Q: What does LAK on r²SCAN geometries give for a Zn atom (neighbours O at 1.93, 1.96 and 2.07 Å; nearest metal Zn at 3.00 Å; 1.74 Å from the defect) at an O vacancy with one H 2.9 Å away (charge 0; as H on metal; the missing O was bonded to 1 Ga and 3 Zn; the metals nearest to the vacant site are Zn at 1.7 Å, Zn at 1.9 Å, Ga at 3.4 Å, Zn at 3.4 Å and Ga at 3.6 Å) in amorphous oxide of Ga and Zn in the atomic ratio 1:2 (remark: not checked against measurements; a learned potential made the glass; the isotropic part lacks core polarization; this form is never the stable one in HSE06)?
A: The a<sub>iso</sub>(⁶⁷Zn) is 280 MHz, the principal ⁶⁷Zn HFCC (smallest in magnitude) is 270 MHz, the zinc-67 principal hyperfine parameter A of intermediate magnitude is 274 MHz and the largest-magnitude principal component of the zinc-67 hyperfine interaction is 296 MHz.

Q: What does LAK on r²SCAN geometries give for a Zn atom (neighbours O at 1.86, 1.97 and 2.12 Å; H at 1.78 Å; nearest metal In at 3.02 Å; 1.78 Å from the defect) at an O vacancy holding one H (charge 0; as H on metal; the missing O was bonded to 1 In, 1 Ga and 2 Zn; nearest metals Ga at 2.0 Å, Zn at 2.2 Å, In at 2.3 Å, Zn at 2.4 Å and In at 3.5 Å) in amorphous-phase InGaZnO<sub>4</sub> (remark: not checked against measurements; a learned potential made the glass; it may ionize in a larger cell; the isotropic part lacks core polarization; this form is never the stable one in HSE06)?
A: The a<sub>iso</sub>(⁶⁷Zn) is 14.1 MHz, the principal ⁶⁷Zn HFCC (smallest in magnitude) is 12.4 MHz, the zinc-67 principal hyperfine parameter A of intermediate magnitude is 12.9 MHz and the largest-magnitude principal component of the zinc-67 hyperfine interaction is 16.9 MHz.

Task: estimate the HSE06 on r²SCAN geometries result for a Zn atom (neighbours O at 1.95, 1.97, 2.04 and 2.05 Å; nearest metal Zn at 2.84 Å; 6.15 Å from the defect) at an O vacancy holding one H (charge 0; as H on metal; the missing O was bonded to 1 In and 2 Zn; nearest metals Zn at 1.8 Å, Zn at 1.9 Å, In at 2.5 Å, Zn at 2.8 Å and In at 3.0 Å) in amorphous indium gallium zinc oxide with an atomic ratio of In:Ga:Zn = 1:1:4 (remark: not checked against measurements; a learned potential made the glass; the isotropic part lacks core polarization; this form is never the stable one in HSE06).
Answer: a<sub>iso</sub>(⁶⁷Zn) 6.5 MHz, principal ⁶⁷Zn HFCC (smallest in magnitude) 6.0 MHz, zinc-67 principal hyperfine parameter A of intermediate magnitude 6.1 MHz and largest-magnitude principal component of the zinc-67 hyperfine interaction 7.5 MHz

Q: What does r²SCAN give for a Zn atom (neighbours O at 1.90 and 1.95 Å; nearest metal Ga at 2.82 Å; 1.78 Å from the defect) at an O vacancy with one H 3.4 Å away (charge 0; as H on metal; the missing O was bonded to 1 Ga and 3 Zn; the metals nearest to the vacant site are Zn at 1.8 Å, Ga at 1.8 Å, Zn at 2.9 Å, Zn at 3.4 Å and Zn at 3.4 Å) in amorphous indium gallium zinc oxide with an atomic ratio of In:Ga:Zn = 1:1:2 (remark: not checked against measurements; a learned potential made the glass; the isotropic part lacks core polarization; this form is never the stable one in HSE06)?
A: The a<sub>iso</sub>(⁶⁷Zn) is 263 MHz, the principal ⁶⁷Zn HFCC (smallest in magnitude) is 250 MHz, the zinc-67 principal hyperfine parameter A of intermediate magnitude is 257 MHz and the largest-magnitude principal component of the zinc-67 hyperfine interaction is 282 MHz.

Q: What does HSE06 on r²SCAN geometries give for a Zn atom (neighbours O at 1.89, 1.96 and 2.09 Å; H at 1.69 Å; nearest metal Zn at 2.71 Å; 1.69 Å from the defect) at an O vacancy holding one H (charge 0; as H on metal; the missing O was bonded to 1 Ga and 2 Zn; nearest metals Ga at 1.8 Å, Zn at 1.9 Å, Zn at 1.9 Å, Zn at 3.2 Å and Zn at 3.3 Å) in amorphous oxide of Ga and Zn in the atomic ratio 1:5 (remark: not checked against measurements; a learned potential made the glass; it may ionize in a larger cell; the isotropic part lacks core polarization; this form is never the stable one in HSE06)?
A: The a<sub>iso</sub>(⁶⁷Zn) is 7.9 MHz, the principal ⁶⁷Zn HFCC (smallest in magnitude) is 4.8 MHz, the zinc-67 principal hyperfine parameter A of intermediate magnitude is 7.1 MHz and the largest-magnitude principal component of the zinc-67 hyperfine interaction is 11.7 MHz.

Q: What does HSE06 on r²SCAN geometries give for a Zn atom (neighbours O at 2.01, 2.02 and 2.26 Å; H at 1.66 Å; nearest metal Ga at 2.85 Å; 1.66 Å from the defect) at an O vacancy holding one H (charge 0; as H on metal; the missing O was bonded to 2 Ga and 2 Zn; nearest metals Zn at 1.9 Å, Ga at 2.0 Å, Zn at 2.4 Å, Ga at 2.4 Å and Zn at 3.4 Å) in amorphous Ga-Zn oxide (Ga:Zn = 2:1) (remark: not checked against measurements; a learned potential made the glass; it may ionize in a larger cell; the isotropic part lacks core polarization; this form is never the stable one in HSE06)?
A: The a<sub>iso</sub>(⁶⁷Zn) is 34.8 MHz, the principal ⁶⁷Zn HFCC (smallest in magnitude) is 28.6 MHz, the zinc-67 principal hyperfine parameter A of intermediate magnitude is 30.2 MHz and the largest-magnitude principal component of the zinc-67 hyperfine interaction is 45.5 MHz.

Task: estimate the LAK on r²SCAN geometries result for a Zn atom (neighbours O at 1.90 and 1.91 Å; H at 1.63 Å; nearest metal Ga at 2.69 Å; 1.55 Å from the defect) at an O vacancy holding one H (charge 0; as H on metal; the missing O was bonded to 1 Ga and 3 Zn; nearest metals Zn at 1.6 Å, Ga at 1.8 Å, Zn at 2.2 Å, Zn at 2.7 Å and Zn at 3.5 Å) in amorphous indium gallium zinc oxide with an atomic ratio of In:Ga:Zn = 1:3:6 (remark: not checked against measurements; a learned potential made the glass; the isotropic part lacks core polarization; this form is never the stable one in HSE06).
Answer: a<sub>iso</sub>(⁶⁷Zn) 96.0 MHz, principal ⁶⁷Zn HFCC (smallest in magnitude) 82.0 MHz, zinc-67 principal hyperfine parameter A of intermediate magnitude 86.0 MHz and largest-magnitude principal component of the zinc-67 hyperfine interaction 119 MHz

Q: What does r²SCAN give for a Zn atom (neighbours O at 1.93, 1.98, 1.98 and 2.11 Å; nearest metal Zn at 3.15 Å; 4.17 Å from the defect) at interstitial H (charge 0; as H on metal; nearest metals Zn at 1.8 Å, In at 2.2 Å, In at 2.8 Å, In at 3.0 Å and Zn at 3.1 Å) in amorphous oxide of In and Zn in the atomic ratio 5:1 (remark: a learned potential made the glass; the structure isn't a minimum in HSE06; the isotropic part lacks core polarization; this form is never the stable one in HSE06)?
A: The a<sub>iso</sub>(⁶⁷Zn) is -13.9 MHz, the principal ⁶⁷Zn HFCC (smallest in magnitude) is -6.7 MHz, the zinc-67 principal hyperfine parameter A of intermediate magnitude is -17.0 MHz and the largest-magnitude principal component of the zinc-67 hyperfine interaction is -18.1 MHz.

Task: estimate the LAK on r²SCAN geometries result for a Zn atom (neighbours O at 1.90, 1.92 and 1.95 Å; nearest metal Ga at 2.88 Å; 1.6 Å from the defect) at an O vacancy with one H 3.8 Å away (charge 0; as H on metal; the missing O was bonded to 2 In and 1 Zn; the metals nearest to the vacant site are Zn at 1.6 Å, Ga at 1.8 Å, Zn at 2.2 Å, Zn at 3.1 Å and In at 3.1 Å) in amorphous In-Ga-Zn oxide (In:Ga:Zn = 2:1:2) (remark: not checked against measurements; a learned potential made the glass; the isotropic part lacks core polarization; this form is never the stable one in HSE06).
Answer: a<sub>iso</sub>(⁶⁷Zn) 88.0 MHz, principal ⁶⁷Zn HFCC (smallest in magnitude) 77.0 MHz, zinc-67 principal hyperfine parameter A of intermediate magnitude 80.0 MHz and largest-magnitude principal component of the zinc-67 hyperfine interaction 108 MHz